r2SCAN gives orthorhombic Ca4(CN2)N2 in Pnma, No. 62 an effective mass of electrons of 0.60 m₀.